## +2 charged peroxide defect (self-trapped holes) in amorphous indium gallium zinc oxide (In:Ga:Zn = 4:2:3), Fermi level at the conduction band minimum, against the perfect film
r2SCAN results
remark: a learned potential made the glass; not checked against measurements, and a related check on crystals missed
standard deviation over sites at the top of the valence band of the formation energy (charge +2): 0.36 eV

## gaseous Hf(NMe2)(OH), name: (dimethylamido)(hydroxo)hafnium
binary-encounter-Bethe (BEB) theory on Hartree-Fock orbitals with an ωB97M-V threshold results
remark: not checked against measurements; Hartree-Fock's electronic state may differ from DFT's
50 eV total electron ionisation (EI) cross-section: 14.2 Å²
70 eV total electron ionisation (EI) cross-section: 14.7 Å²
100 eV total electron ionisation (EI) cross-section: 14.2 Å²
200 eV total electron ionisation (EI) cross-section: 11.2 Å²
500 eV total electron ionisation (EI) cross-section: 6.57 Å²
1000 eV total electron ionisation (EI) cross-section: 3.99 Å²

## anatase-type TiO₂ with Ti-site co-doping by 1 Ba and 2 Ta per 8 formula units, minimum-energy configuration among those examined, symmetry P2, at zero applied stress
r2SCAN+rVV10 results
remark: not checked against measurements
average Ti bond length: 1.914 Å
minimum bond length around Ti: 1.727 Å
effective CN of Ti atoms: 5.2
maximum titanium offset with respect to its site in the ideal structure: 0.38 Å
average Ta bond length: 1.973 Å
minimum bond length around Ta: 1.881 Å

## O-site N dopant in amorphous InGaZnO (In/Ga/Zn = 5/1/6), where the host O had bonds of 1.83 Å to Ga, 1.90 Å to Zn and 2.20 Å to In
HSE06 (relaxed in HSE06) results
remark: a learned potential made the glass; not checked against measurements, and a related check on crystals missed; one site in one model
effective U of the defect: 0.04 eV